Calculated properties

compound, space group, case, functional, remark, result
Al₂GaB₃N₆, Cm, -, SevenNet-l3i5+D3(BJ) (machine-learned potential), -, atomic volume 8.8 Å^3/atom
tin fluoride SnF₂, P4₁2₁2, -0.8% uniaxial strain along [100], PET-OMat-S (machine-learned potential), without LO-TO splitting, highest-frequency Γ mode without LO–TO splitting 408 cm^-1
SnSiO₄, I4₁/amd, -, WC, -, atomic volume 10.9 Å^3/atom
Mg3SnO4, Pm-3m, -, SevenNet-0 (machine-learned potential), without LO-TO splitting, highest-frequency Γ mode without LO–TO splitting 271 cm^-1
Si₂CGe, P3m1, at 6 GPa, GFN1-xTB (tight binding), -, density of states within about 0.2 eV of the Fermi energy 0.069 states/eV per atom
Eu-Na-In-Hg compound EuNaInHg, P4/nmm, -, PET-OMat-S (machine-learned potential), -, G_VRH 12.22 GPa; Young's modulus (Voigt–Reuss–Hill average) 31.50 GPa; second-order elastic constant C11 44.52 GPa; second-order elastic constant C12 9.21 GPa; second-order elastic constant C13 20.31 GPa; second-order elastic constant C33 34.69 GPa
hafnium titanium oxide Hf₂TiO₆, I4/mmm, -, GLLB-SC, -, computed band gap Eg 3.22 eV
In₃P₂Sb, P3m1, -, MACE-MPA-0 (machine-learned potential), -, minimum optical phonon frequency ω_min at the Γ point (imaginary modes negative) 37.76 cm^-1
barium lead titanium oxide BaPbTi₂O₆, Pmm2, -, HSE06 hybrid DFT, -, computed band gap Eg 3.27 eV
sodium palladium silicide NaPdSi₂, Cmcm, -, GGA-PBE, -, density of states within about 0.2 eV of the Fermi energy 0.461 states/eV per atom
indium sulfide InS, P6₃/mmc, started as NiAs type, PBE+D3(BJ), -, density of states within about 0.2 eV of the Fermi energy 0.339 states/eV per atom; avg. Fermi velocity vF 7.186 10⁵ m/s; relative total energy (P63/mmc phase taken as zero) 98.54 meV per atom
hafnium zirconium chloride HfZrCl₈, P1̄, -1.2% biaxial strain in the (100) plane, optB88-vdW, -, computed band gap Eg 3.44 eV
Mn-Fe-Pt compound MnFePt₆, P4/mmm, -, MACE-MPA-0 (machine-learned potential), -, atomic volume 15.1 Å^3/atom
cubic antiperovskite Na₃OI, -, -, HSE06@PBE, -, computed band gap Eg 3.48 eV
S, P3₁21, -, GW (G₀W₀@PBE), -, computed smallest direct gap 3.437 eV
manganese bismuth oxide Mn₃Bi₂O₈, Cmce, -, PBE+U, -, formation energy -1.78 eV per atom